Compound & Symmetry & System & Method & Remark & Result \\
\hline
La3LuNi4Sn2 & Amm2 & - & PET-OMat-S (machine-learned potential) & - & K_0 71 GPa \\
A15 AuTa3 & - & - & HSE & - & density of states within about 0.4 eV of the Fermi energy 0.904 states/eV per atom \\
InPd2Th2 & P4/mbm, tetragonal & (100) face, 3.9 Å thin film & r²SCAN & - & E_surf 1.5 J/m2 \\
As7In8P & Amm2, orthorhombic & - & r²SCAN & - & a 4.304 Å; b-axis lattice constant 17.21 Å; c-axis length 12.15 Å \\
Ba3Ge4Zn2 & C2/m, monoclinic & (001) face, 8.9 Å thin film & HSE & - & density of states within about 0.2 eV of the Fermi energy 0.381 states/eV per atom \\
NiRuSc2 & Fm-3m, cubic & - & HSE & - & density of states within about 0.2 eV of the Fermi energy 0.306 states/eV per atom; Fermi velocity averaged over the Fermi surface 5.431 10⁵ m/s \\
BaGeSiZn2 & I4mm, tetragonal & Sr_Ba, sublattice concentration 1/5 & r²SCAN & - & density of states within about 0.4 eV of the Fermi energy 0.162 states/eV per atom \\
Li2Pb2S3 & C2/m, monoclinic & - & LDA & doubtful: it relaxed to a cell whose proportions differ from the given one's by over 8% & cell volume per atom 21 Å³ per atom \\